When C6H5FN2 [P-1] (at 1.5 GPa) is calculated with HSE06+BSE, the lowest direct exciton binding energy is 1.946 eV and the lowest optically allowed excitonic transition energy is 3.138 eV.